{"formula": "Cs3Np3SnSe8", "sg": "R-3m", "xc": "r2SCAN+rVV10", "magnetic moment per atom [μB/atom]": 0.72}
{"formula": "K2U2PuTe6", "sg": "C2/m", "xc": "r2SCAN+rVV10", "magnetic moment per atom [μB/atom]": 0.91}
{"formula": "Mn3Ti(PO4)4", "sg": "Pm", "xc": "r2SCAN+U", "magnetic moment per atom [μB/atom]": 0.21}
{"formula": "FeNi8Pt2", "sg": "C2/m", "xc": "r2SCAN meta-GGA", "magnetic moment per atom [μB/atom]": 0.88}
{"formula": "Mn2PtGa", "sg": "P4/mmm", "xc": "r2SCAN meta-GGA", "magnetic moment per atom [μB/atom]": 0.00}
{"formula": "Br8Li2PaSr", "sg": "P-1", "xc": "r2SCAN+rVV10", "magnetic moment per atom [μB/atom]": 0.08}
{"formula": "CoCr3Li4O8", "sg": "P2/m", "xc": "r2SCAN+U", "magnetic moment per atom [μB/atom]": 0.00}
{"formula": "KPu2Br8", "sg": "P-1", "xc": "r2SCAN+U", "magnetic moment per atom [μB/atom]": 0.82}
{"formula": "Co2F3O", "sg": "Imma", "xc": "r2SCAN+U", "magnetic moment per atom [μB/atom]": 0.17}
{"formula": "Ba4SrPu3O12", "sg": "Im-3m", "xc": "r2SCAN meta-GGA", "magnetic moment per atom [μB/atom]": 0.50}
{"formula": "NiRh4Ir2Pt2", "sg": "C2/m", "xc": "r2SCAN meta-GGA", "magnetic moment per atom [μB/atom]": 0.00}
{"formula": "Ag3Cl6F2Pt", "sg": "C2/m", "xc": "r2SCAN meta-GGA", "magnetic moment per atom [μB/atom]": 0.08}
{"formula": "CsMnCl3·2H2O", "sg": "Pcca", "xc": "r2SCAN+U", "magnetic moment per atom [μB/atom]": 0.00}
{"formula": "Sr5FeTi4O15", "sg": "C2/m", "xc": "r2SCAN+U", "magnetic moment per atom [μB/atom]": 0.00}
{"formula": "TaNiIrGa", "sg": "I-4m2", "xc": "r2SCAN meta-GGA", "magnetic moment per atom [μB/atom]": 0.25}
{"formula": "Cu2Ga2Mn4N", "sg": "P4/mmm", "xc": "r2SCAN meta-GGA", "magnetic moment per atom [μB/atom]": 0.00}
{"formula": "Am6O12V", "sg": "R-3", "xc": "r2SCAN meta-GGA", "magnetic moment per atom [μB/atom]": 1.84}
{"formula": "O12Os3Rb2Ti", "sg": "C2", "xc": "r2SCAN meta-GGA", "magnetic moment per atom [μB/atom]": 0.06}
{"formula": "HfNb3Ti", "sg": "Cmcm", "xc": "r2SCAN meta-GGA", "magnetic moment per atom [μB/atom]": 0.00}
{"formula": "Y8GaGe3Te4", "sg": "R-3m", "xc": "r2SCAN+rVV10", "magnetic moment per atom [μB/atom]": 0.02}
{"formula": "TlPu2F7", "sg": "Cmmm", "xc": "r2SCAN meta-GGA", "magnetic moment per atom [μB/atom]": 0.00}
{"formula": "Cl6H8N2Re", "sg": "Fm-3m", "xc": "r2SCAN+rVV10", "magnetic moment per atom [μB/atom]": 0.00}
{"formula": "AlFeNi4", "sg": "C2/m", "xc": "r2SCAN meta-GGA", "magnetic moment per atom [μB/atom]": 0.00}
{"formula": "Al12Fe", "sg": "Im-3", "xc": "r2SCAN meta-GGA", "magnetic moment per atom [μB/atom]": 0.00}
{"formula": "FeRh6Zn", "sg": "P4/mmm", "xc": "r2SCAN meta-GGA", "magnetic moment per atom [μB/atom]": 0.00}
{"formula": "Li3MnS6Sc2", "sg": "C2/m", "xc": "r2SCAN meta-GGA", "magnetic moment per atom [μB/atom]": 0.33}
{"formula": "LaMnO6SrTi", "sg": "P2/c", "xc": "r2SCAN+U", "magnetic moment per atom [μB/atom]": 0.40}
{"formula": "FeMnPt3", "sg": "C2/c", "xc": "r2SCAN meta-GGA", "magnetic moment per atom [μB/atom]": 0.00}
{"formula": "Na7S6U", "sg": "R3", "xc": "r2SCAN meta-GGA", "magnetic moment per atom [μB/atom]": 0.00}
{"formula": "AgBa4Se3", "sg": "Pmmm", "xc": "r2SCAN+rVV10", "magnetic moment per atom [μB/atom]": 0.04}
{"formula": "IrKO3Sr", "sg": "C2/m", "xc": "r2SCAN meta-GGA", "magnetic moment per atom [μB/atom]": 0.00}
{"formula": "S27Sb17", "sg": "P1", "xc": "r2SCAN+rVV10", "magnetic moment per atom [μB/atom]": 0.02}